Calculated properties

gaseous RhCl(PF3)2, name: chlorobis(trifluorophosphine)rhodium by ωB97M-V//ωB97X-D3(BJ) -> change in the cation's energy on relaxing from the neutral's geometry -0.47 eV, change in the anion's energy on relaxing from the neutral's geometry -0.75 eV
gaseous ZnEt(vinyl), name: ethyl(vinyl)zinc by ωB97M-V//ωB97X-D3(BJ) -> change in the cation's energy on relaxing from the neutral's geometry -0.50 eV